DFT results

Formula	Symmetry	System	Functional	Result
orthorhombic ordered Hf1.5Ti1.5Al	Pmmm, no. 47	Sn_{Al}, 1 of 8 replaced	DFT-r2SCAN	cell parameter a 4.216 angstrom; cell length b 4.215 angstrom; lattice constant c 8.333 angstrom; avg. dopant–NN distance (12 neighbors) 3.007 angstrom; volumetric strain based on volume per atom 0.950 %
orthorhombic Y4ZnGa3(1 0 0) slab	Imm2, no. 44	9.9 Å thick	DFT-HSE06	density of states N(E) averaged over approximately EF ± 0.2 eV 0.631 states/eV per atom